Simulation summary

transfer of one N(CH₃)₂ ligand from adsorbed Al(N(CH₃)₂)2Cl to the Al/Ru-terminated RuAl(110) surface to leave adsorbed Al(N(CH₃)₂)Cl
functional: r2SCAN+rVV10//rev-vdW-DF2
remark: the same calculation in rev-vdW-DF2 missed its lab check; the slab's lower magnetic state isn't used
Ea from the adsorbed reactant: 0.66 eV
Ea,app (from the gas-phase reactant): -2.67 eV

reaction Mo(N(CH3)2)3* → Mo(N(CH3)2)2* + N(CH3)2* on Mo/Si-terminated tetragonal MoSi2(110)
functional: rev-vdW-DF2
remark: this method missed its lab check
Ea from the adsorbed reactant: 0.87 eV

reaction Si₃H₈* → SiH₃SiHSiH₃* + H* on Si-terminated NbSi₂(101̄2) precovered with 7.8 CH₃ per nm², 1.53 nm² cell
functional: r2SCAN+rVV10//rev-vdW-DF2
remark: the same calculation in rev-vdW-DF2 missed its lab check on clean surfaces' barriers; the surface itself rearranges; it may split as it lands; the barrier may be too high, as the path starts above the reactants' lowest state; the layer rearranges into a higher form than its reference, and a lower one may exist; may include a further rebuilding of the surface
Ea from the adsorbed reactant: 1.52 eV

AlHI₂* → AlI₂* + H*, Al/Cu-terminated η2-CuAl(001), axes b < c < a
functional: r2SCAN+rVV10//rev-vdW-DF2
remark: the same calculation in rev-vdW-DF2 missed its lab check
Ea from the adsorbed reactant: 0.60 eV
Ea,app (from the gas-phase reactant): -1.86 eV

reaction Ru(dmbd)(CO)3* → Ru(CO)3* + dmbd* on Ru(10-15) precovered with 1.2 dmbd per nm², 1.69 nm² cell, dmbd: 2,3-dimethylbutadiene
functional: rev-vdW-DF2
remark: this method missed its lab check on clean surfaces' barriers; an adsorbed state may be short-lived
Ea from the adsorbed reactant: 0.35 eV

reaction Rh(EtCp)* → Rh(cyclo[C(CHCH3)CHCHCHCH])* + H* on Rh(100)
functional: optB88-vdW//rev-vdW-DF2
remark: the same calculation in rev-vdW-DF2 missed its lab check
Ea from the adsorbed reactant: 0.88 eV

reaction MoH2(EtCp)2* → MoH2(cyclo[C(CH2CH2)CHCHCHCH])(EtCp)* + H* on Mo(110) precovered with 1.7 (EtCp) per nm², 1.75 nm² cell
functional: rev-vdW-DF2
remark: this method missed its lab check on clean surfaces' barriers; an adsorbate's ring lies on the surface, and has nearly left its metal
Ea from the adsorbed reactant: 1.19 eV

the reaction Ni(dmap)* → Ni* + dmap* on Ni/Si-terminated NiSi(010) (axes b < a < c), dmap: 1-dimethylamino-2-propoxide
functional: optB88-vdW//rev-vdW-DF2
remark: the same calculation in rev-vdW-DF2 missed its lab check
Ea from the adsorbed reactant: 0.67 eV

SiH₄* → SiH₃* + H* elementary reaction on Si-terminated IrSi ((011) facet, axes b < a < c) with an Si precoverage of 7.6 per nm², 1.57 nm² cell
functional: RPBE//rev-vdW-DF2
remark: the reactant is unbound in this method, so this means little
Ea from the adsorbed reactant: 0.32 eV

reaction TiI* → Ti* + I* on Al-terminated γ-TiAl(110) precovered with 17.5 Al per nm², 1.37 nm² cell
functional: optB88-vdW//rev-vdW-DF2
remark: the same calculation in rev-vdW-DF2 missed its lab check on clean surfaces' barriers
Ea from the adsorbed reactant: 0.93 eV
reverse activation barrier from the separately adsorbed products: 0.27 eV
change in apparent activation energy relative to the clean surface, both measured from the gas phase: 0.18 eV

decomposition of adsorbed SiHBr₃ to adsorbed SiHBr₂ and adsorbed Br on silicon-terminated HfSi(210) (indexed with b < c < a)
functional: r2SCAN+rVV10//rev-vdW-DF2
remark: the same calculation in rev-vdW-DF2 missed its lab check; the barrier may be too low, as DFT didn't follow the whole path; it probably has a faster way to split
Ea from the adsorbed reactant: 0.10 eV
Ea,app (from the gas-phase reactant): -1.96 eV

CCHCCH(O)CH₂CH₂CC* fragmentation step giving CCCH₂CH₂CH(C)O* + CHC* on an Ir(100) slab
functional: RPBE//rev-vdW-DF2
Ea from the adsorbed reactant: 1.43 eV

the reaction Ti(CH3CH(CH3)O)3* → Ti(CH3CH(CH3)O)2* + CH3CH(CH3)O* on Si/Ti-terminated Ti5Si3(0001)
functional: rev-vdW-DF2
remark: this method missed its lab check; the program warned about an electronic state
Ea from the adsorbed reactant: 0.58 eV

reaction SiH₂I₂* → SiH₂I* + I* on Si-terminated TaSi₂(101̄2) precovered with 7.9 CH₃ per nm², 1.53 nm² cell
functional: optB88-vdW//rev-vdW-DF2
remark: the same calculation in rev-vdW-DF2 missed its lab check on clean surfaces' barriers; the surface itself rearranges; an adsorbed state may be short-lived; it may split as it lands; the layer has a lower arrangement that the search missed; a lower path, on which other bonds change too, may exist; the barrier may be too low, as DFT didn't follow the whole path
Ea from the adsorbed reactant: 2.03 eV

the reaction AlCl3F* → AlCl3* + F* on Al-terminated D023-ZrAl3(110)
functional: optB88-vdW//rev-vdW-DF2
remark: the same calculation in rev-vdW-DF2 missed its lab check
Ea from the adsorbed reactant: 0.15 eV

reaction Ti(N(CH3)2)3(Cp)* → Ti(N(CH3)2)2(Cp)* + N(CH3)2* on Si-terminated C54-TiSi2(111) precovered with 2.8 (Cp) per nm², 1.82 nm² cell
functional: rev-vdW-DF2
remark: this method missed its lab check on clean surfaces' barriers
Ea from the adsorbed reactant: 1.40 eV
Ea,app (from the gas-phase reactant): 0.71 eV

the reaction CoH(PF3)4* → Co(PF3)4* + H* on Si-terminated CoSi2(111) precovered with 6.1 Co per nm², 1.49 nm² cell
functional: r2SCAN+rVV10//rev-vdW-DF2
remark: the same calculation in rev-vdW-DF2 missed its lab check on clean surfaces' barriers; may include the slab's own magnetism; an adsorbed state may be short-lived; the barrier may be far too high, as the path may not begin at the reactant's lowest pose; the program warned about an electronic state; only an estimate, as no saddle converged
Ea from the adsorbed reactant: 0.15 eV

the reaction BH2OC(CF3)(CHC(CF3)(O))* → BHOC(CF3)(CHC(CF3)(O))* + H* on Cu(111)
functional: optB88-vdW//rev-vdW-DF2
remark: the same calculation in rev-vdW-DF2 missed its lab check; a lower, chelated state may have been missed
Ea from the adsorbed reactant: 0.53 eV

reaction Cu(P(CH3)3)(Cp)* → Cu(P(CH3)3)* + (Cp)* on Al-terminated θ-CuAl2(001) precovered with 6.0 C2H5 per nm², 1.83 nm² cell
functional: optB88-vdW//rev-vdW-DF2
remark: the same calculation in rev-vdW-DF2 missed its lab check on clean surfaces' barriers; the surface itself rearranges; it may split as it lands; the saddle has no imaginary mode on a rigid slab; the layer rearranges into a higher form than its reference, and a lower one may exist; the search may have missed a lower arrangement of the layer; getting through the layer probably has a higher barrier
Ea from the adsorbed reactant: 2.10 eV

reaction AlCpCl2* → AlCpCl* + Cl* on Al-terminated NiAl(100)
functional: r2SCAN+rVV10//rev-vdW-DF2
remark: the same calculation in rev-vdW-DF2 missed its lab check; an adsorbate's ring lies on the surface, and has nearly left its metal
Ea from the adsorbed reactant: 0.35 eV

bond cleavage in Ta(NH)F₅* yielding Ta(NH)F₄* + F* on ε-TaN(101̄1) terminated by N atoms
functional: optB88-vdW//rev-vdW-DF2
remark: the same calculation in rev-vdW-DF2 missed its lab check
Ea from the adsorbed reactant: 0.08 eV

elementary step Al(acac)(CH₃)₂* → Al(CH₃)₂* + acac* on Ni(111), acac: acetylacetonate
functional: optB88-vdW//rev-vdW-DF2
remark: the same calculation in rev-vdW-DF2 missed its lab check; a pose with a barely broken bond is lower; DFT didn't follow the whole path
Ea from the adsorbed reactant: 0.88 eV

reaction Si₂H₆* → SiH₃SiH₂* + H* on Si-terminated Mo₃Si(110) precovered with 3.0 CO per nm², 1.35 nm² cell
functional: r2SCAN+rVV10//rev-vdW-DF2
remark: the same calculation in rev-vdW-DF2 missed its lab check on clean surfaces' barriers; an adsorbate has partly split; the saddle has no imaginary mode on a rigid slab
Ea from the adsorbed reactant: 0.02 eV
reverse activation barrier from the separately adsorbed products: 0.49 eV